Computed values

With GGA-PBEsol, we obtain for the band of the Si-O stretch of OH bonded to Hf and Si (one mode per cell) at the reacting site before the step O-HfI3* + H → O-HfI2* + HI (earlier: HfI4 binds at O-H and loses I as HI) on α-cristobalite SiO2(101) with 4.9 single silanols per nm² (1.6 nm² cell) (remark: such values missed their lab check in r2SCAN+rVV10; less sure, as it couples to atoms that were held) a harmonic normal-mode frequency of 796 cm^-1.